[AM05] HgKRbTe (space group F-43m, cubic): min. optical phonon freq. at Γ (imag. as negative) = 33.85 cm-1
[DFT (PBEsol)] epsilon-InAu3, uniaxial [001] strain of -1%: min. optical phonon freq. at Γ (imag. as negative) = 48.07 cm-1
[PET-OMAD-S (machine-learned potential)] Ge2SeTe (space group R-3m, rhombohedral): min. optical phonon freq. at Γ (imag. as negative) = -77.87 cm-1
[rev-vdW-DF2] CS2 (carbon disulfide) (space group Pa-3, cubic) (remark: doubtful: the result may have an error that comes from the set-up or the analysis): min. optical phonon freq. at Γ (imag. as negative) = -101.0 cm-1